Crystal & Symmetry & Case & Method & Remark & Result \\
\hline
BaCaS2O8 & R-3 & - & MACE-MPA-0 (machine-learned potential) & - & average volume per atom 14.6 Å3/atom \\
PdSnSeS2 & C2/m & - & DD-r2SCANH & - & calculated smallest direct gap 2.339 eV \\
CdSbS2Br & C2/m & - & PBEsol & - & highest Γ-point phonon frequency of the simulation cell 308.9 cm^-1 \\
TlSe-type KInS2 & - & - & PBEsol & - & θD^el 233.4 K \\
KLiTe & P63/mmc & - & rev-vdW-DF2 & - & formation energy -1.08 eV/atom \\
V4PdSi5 & P4/mmm & - & PBEsol & - & D(E) averaged from about 0.2 eV below to about 0.2 eV above EF 0.907 states/eV per atom \\
NbW6 & R-3m & - & GFN1-xTB (tight binding) & - & average volume per atom 16.7 Å3/atom \\
Ti3Ir2CuGa2Al & Amm2 & - & PBEsol & - & formation energy -0.69 eV/atom \\
cesium aluminum selenide CsAlSe3 & Cc & -0.8% biaxial strain in the (001) plane & HSE06 & doubtful: two programs disagree under PBEsol & a 8.296 Å; c 6.804 Å; shortest bond length from Cs to its first coordination sphere 3.704 Å; longest Cs–neighbour distance in the first coordination sphere 4.029 Å \\
Ca6PtAg & Amm2 & +0.75% uniaxial strain along [010] & HSE06 & - & calculated bandgap 0.00 eV \\
Cu2SiSe3 & Imm2 & - & optB88-vdW & - & average volume per atom 22.1 Å3/atom \\
indium titanium aluminum antimonide In3TiAl2Sb6 & Pmm2 & - & r2SCAN & doubtful: the cell isn't fully relaxed & D(E) averaged from about 0.4 eV below to about 0.4 eV above EF 0.205 states/eV per atom; spin polarization ratio near the Fermi energy 89.93 %; largest local spin magnetic moment μ_spin 0.940 Bohr magnetons \\
ordered Mg0.5Cd0.25Hg0.25S0.5Se0.5 & Pmm2 & - & r2SCAN & - & softest optical mode frequency at q = 0 (negative if unstable) 30.60 cm^-1; mean clamped-ion dielectric constant 5.460; polarization-averaged long-wavelength refractive index 2.337 \\
mercury lead tin telluride HgPb2Sn2Te5 & Imm2 & - & AM05 & doubtful: it includes the strain energy of another functional's geometry & formation energy -0.25 eV/atom \\
cadmium zinc sulfide CdZn6S7 & R3m & - & PBEsol & - & calculated smallest direct gap 1.570 eV \\
Co-Al compound CoAl2 & P-62m & - & AM05 & doubtful: it includes the strain energy of another functional's geometry & formation energy -0.40 eV/atom \\
LaZr3N4 & Pm-3m & - & PBEsol & - & average volume per atom 13.3 Å3/atom \\
Li2InAlS2Se2 & C2 & - & MVS & doubtful & hole conductivity effective mass (directional harmonic mean) 0.698 m₀ \\
TiAlSi & Cmcm & - & PBEsol+DMFT & - & largest local d moment surviving at long times in the paramagnet 0.118 Bohr magnetons; highest instantaneous on-site magnetic moment of the d electrons 1.634 Bohr magnetons; quasi-particle mass in units of the bare band mass 1.128 \\
ordered Hf0.5Ti0.5C & Pmmn & - & PET-OMAD-S (machine-learned potential) & without LO-TO splitting & highest Γ-point phonon frequency 684 cm^-1 \\
L12 TiPt3 & Pm-3m & - & MS-PBEl & - & formation energy -0.96 eV/atom \\
HgMoO4 & C2/c & -1.2% biaxial strain in the (100) plane & MACE-MPA-0 (machine-learned potential) & - & strain energy 0.891 meV atom⁻¹; avg. in-plane stress (+ = tension) -0.813 GPa \\
As2Se3 & C2/m & -1.5% uniaxial strain along [100] & PET-OMat-S+D3(BJ) (machine-learned potential) & - & softest optical mode frequency at q = 0 (negative if unstable) 55.88 cm^-1 \\
Cu3Au-type PdCu3 & - & - & PET-OMAD-S (machine-learned potential) & without LO-TO splitting & highest Γ-point phonon frequency 244 cm^-1 \\